{"formula": "Ba4Cu2O3Se3", "sg": "Cm, monoclinic", "xc": "DFT-PBE", "orientationally averaged effective hole mass (harmonic average) [m₀]": 0.339}
{"formula": "MoAsF", "sg": "R3m", "case": "+2.25% uniaxial strain along [1-100]", "xc": "DFT (LDA)", "remark": "doubtful", "orientationally averaged effective hole mass (harmonic average) [m₀]": 1.595}
{"formula": "vacancy-ordered double perovskite cesium titanium(IV) chloride", "case": "at 4.5 gigapascals", "xc": "DFT-PBE", "remark": "doubtful", "orientationally averaged effective hole mass (harmonic average) [m₀]": 1.523}
{"formula": "rutile hafnium dioxide", "case": "+1.6% (001) biaxial strain", "xc": "rSCAN", "orientationally averaged effective hole mass (harmonic average) [m₀]": 2.059}
{"formula": "B4N3P", "sg": "Imm2, orthorhombic", "xc": "PBE+D3(BJ)", "remark": "doubtful", "orientationally averaged effective hole mass (harmonic average) [m₀]": 0.447}
{"formula": "SnGe3Se3Te", "sg": "Pm", "xc": "DFT (LDA)", "orientationally averaged effective hole mass (harmonic average) [m₀]": 0.309}
{"formula": "ordered Cd0.25Zn0.75O", "sg": "Cm, monoclinic", "xc": "DFT-PBE", "orientationally averaged effective hole mass (harmonic average) [m₀]": 0.261}
{"formula": "MgZnSe2", "sg": "Cm", "xc": "DFT-PBEsol", "orientationally averaged effective hole mass (harmonic average) [m₀]": 0.364}
{"formula": "BaPbSn2O6", "sg": "Amm2", "xc": "DFT (r2SCAN)", "orientationally averaged effective hole mass (harmonic average) [m₀]": 1.426}
{"formula": "SnSiO4", "sg": "Cmmm", "case": "at 3 GPa", "xc": "DFT-PBE", "orientationally averaged effective hole mass (harmonic average) [m₀]": 1.396}
{"formula": "ScAl2BN4", "sg": "Cm", "case": "on the lattice of GaAl2BN4", "xc": "PBE+D3(BJ)", "remark": "doubtful", "orientationally averaged effective hole mass (harmonic average) [m₀]": 0.940}
{"formula": "potassium cadmium chloride K3Cd2Cl7", "sg": "I4/mmm, tetragonal", "case": "-2.25% (100) biaxial strain", "xc": "DFT-PBE", "remark": "doubtful", "orientationally averaged effective hole mass (harmonic average) [m₀]": 1.732}
{"formula": "GeZr2TiO8", "sg": "P-4m2, tetragonal", "xc": "DFT (r2SCAN)", "orientationally averaged effective hole mass (harmonic average) [m₀]": 1.319}
{"formula": "SnSi2GeS8", "sg": "P2, monoclinic", "xc": "DFT-PBEsol", "orientationally averaged effective hole mass (harmonic average) [m₀]": 2.198}
{"formula": "magnesium zinc oxide MgZn5O6", "sg": "R3, rhombohedral", "xc": "DFT-PBEsol", "orientationally averaged effective hole mass (harmonic average) [m₀]": 0.569}
{"formula": "tetragonal strontium titanium oxide", "case": "-1.2% (001) biaxial strain", "xc": "DFT-PBE", "remark": "doubtful", "orientationally averaged effective hole mass (harmonic average) [m₀]": 1.639}